Computed values

- hydroxylated α-cristobalite SiO2(101) with 4.9 single silanols per nm², reaction O-SiMe3* + BCl3 → O-BCl2* + SiMe3Cl (inhibitor's displacement; following O-H* + SiMe3(NMe2) → O-SiMe3* + HNMe2; the grafted Si is bonded to one O of the surface), periodic surface cell, 1.63 nm²: transition-state theory on ωB97M-V//r2SCAN+rVV10 with a CCSD(T) cluster correction (remark: not checked against measurements) log10 of the rate of crossing the barrier in s⁻¹ (from the gas at 1 Torr, per free site, 100 °C) -17.3, log10 of the rate of crossing the barrier in s⁻¹ (from the gas at 1 Torr, per free site, 200 °C) -13.8, log10 of the rate of crossing the barrier in s⁻¹ (from the gas at 1 Torr, per free site, 300 °C) -11.5, log10 of the rate of crossing the barrier in s⁻¹ (from the gas at 1 Torr, per free site, 400 °C) -9.8, log10 of the rate constant of crossing the barrier in s⁻¹ (from the adsorbed state, 100 °C) -13.0, log10 of the rate constant of crossing the barrier in s⁻¹ (from the adsorbed state, 200 °C) -7.8
- otherwise hydrogen-terminated Si(001) 2x1 surface with rebonded SB-type steps, reaction Si2H6(g) → Si2H5* + H* (dissociative adsorption) at two neighbouring rebonded atoms at a step's foot (bare Si and bare Si), periodic surface cell, 4.73 nm²: transition-state theory on rev-vdW-DF2//r2SCAN+rVV10 (remark: r2SCAN+rVV10 missed its lab check on barriers) log10 of the rate of crossing the barrier in s⁻¹ (from the gas at 1 Torr, per free site, 1000 °C) 4.6